crystal	symmetry	case	method	remark	result
BiCaAsO6	P312	(11-20) biaxial strain, ε = -0.5%	SG4	-	average ε∞ 4.247; zero-frequency electronic refractive index (directional average) 2.061
HfPb2OS3	Immm	-	PBEsol	doubtful	average ε∞ 12.14; zero-frequency electronic refractive index (directional average) 3.484
SrSi2	Pnma	-	PBEsol	doubtful	average ε∞ 16.48; zero-frequency electronic refractive index (directional average) 4.059
BaSiP2O8	C2/m	-2% [010] uniaxial strain	AK13	-	average ε∞ 2.603; zero-frequency electronic refractive index (directional average) 1.613
Sr4Sb2O	I4mm	+2.4% biaxial strain in the (001) plane	r2SCAN+D3(BJ)-ATM	-	average ε∞ 7.136; zero-frequency electronic refractive index (directional average) 2.671
Na2InGaH4	Amm2	+1.6% uniaxial strain along [001]	r²SCAN	doubtful	average ε∞ 6.232; zero-frequency electronic refractive index (directional average) 2.497
Ca2GaSbO6	I4/m	-	r2SCAN+D3(BJ)	-	average ε∞ 3.872; zero-frequency electronic refractive index (directional average) 1.968; extraordinary minus ordinary refractive index 0.021
AuPN2	I-42d	-	PBEsol	doubtful	average ε∞ 8.064; zero-frequency electronic refractive index (directional average) 2.840
La4Se3O4	Amm2	-	r²SCAN	doubtful: the k-mesh, or the interpolation on it, may be too coarse	average ε∞ 7.615
MgSnO2	I4mm	-	r²SCAN	-	average ε∞ 3.957; zero-frequency electronic refractive index (directional average) 1.989; extraordinary minus ordinary refractive index -0.035
Zr3Ca2SrN6	C2/m	-	PBEsol	doubtful	average ε∞ 11.06; zero-frequency electronic refractive index (directional average) 3.326
ordered Mg0.5Cd0.5Se	Cm	-	r²SCAN	-	average ε∞ 5.174; zero-frequency electronic refractive index (directional average) 2.275
CaAs2N4	Cc	-	PBEsol	-	average ε∞ 5.177; zero-frequency electronic refractive index (directional average) 2.275
In4Si3GeO14	R-3m	-	HLE16	-	average ε∞ 3.720; zero-frequency electronic refractive index (directional average) 1.929; extraordinary minus ordinary refractive index -0.021
ScRbGeBr2Cl4	C2	-	r²SCAN	-	average ε∞ 3.213; zero-frequency electronic refractive index (directional average) 1.792
ZrLi2RbKTe4	P2	-	r²SCAN	-	average ε∞ 4.486; zero-frequency electronic refractive index (directional average) 2.118
InAlSe2	Cc	-	PBEsol	doubtful: it relaxed to a cell whose proportions differ from the given one's by over 8%	average ε∞ 10.83; zero-frequency electronic refractive index (directional average) 3.291
Ca2MgCdO4	Cmmm	-	r²SCAN	-	average ε∞ 3.958; zero-frequency electronic refractive index (directional average) 1.989
CuBSSe	I212121	-	r2SCAN+D4	-	average ε∞ 8.369; zero-frequency electronic refractive index (directional average) 2.893
Al8CdCaO14	C2	-	r2SCAN+D4	-	average ε∞ 2.777; zero-frequency electronic refractive index (directional average) 1.666
PbCd4S5	R3m	-	PBEsol	doubtful	average ε∞ 6.647; zero-frequency electronic refractive index (directional average) 2.578
Mg4CsPAs2	P4/mmm	biaxially strained by +2% in the (100) plane, cell otherwise fixed	PBEsol	doubtful	average ε∞ 7.316; zero-frequency electronic refractive index (directional average) 2.705
Y2La2Ba3O9	R3	-	PBEsol	-	average ε∞ 4.301; zero-frequency electronic refractive index (directional average) 2.074; extraordinary minus ordinary refractive index 0.026
CaGe4O9	C2	-0.5% biaxial strain in the (010) plane	r2SCAN+D3(BJ)-ATM	-	average ε∞ 3.272; zero-frequency electronic refractive index (directional average) 1.809
scheelite VScO4	-	(110) biaxial strain, ε = +2%	r2SCAN+D3(BJ)-ATM	-	average ε∞ 5.505; zero-frequency electronic refractive index (directional average) 2.346
Sr2SbCl	R-3m	-	PBEsol	doubtful	average ε∞ 7.035; zero-frequency electronic refractive index (directional average) 2.652
HgNa2Te2	I4/mmm	-	r²SCAN	-	average ε∞ 4.646; zero-frequency electronic refractive index (directional average) 2.155
AlGa3BP5	R3m	-	PBEsol	doubtful	average ε∞ 10.21; zero-frequency electronic refractive index (directional average) 3.195
Ca4AsSbO	I4mm	-	HLE16	-	average ε∞ 7.377; zero-frequency electronic refractive index (directional average) 2.716
Bi2CaSrO6	R3	(10-10) biaxial strain, ε = -0.75%	r2SCAN+D3(BJ)-ATM	-	average ε∞ 4.580; zero-frequency electronic refractive index (directional average) 2.140
Ga3GeCN3	Pm	-	LDA	-	average ε∞ 6.266; zero-frequency electronic refractive index (directional average) 2.503
CdSiCl6	R-3	-	LDA	-	average ε∞ 4.189; zero-frequency electronic refractive index (directional average) 2.047; extraordinary minus ordinary refractive index 0.071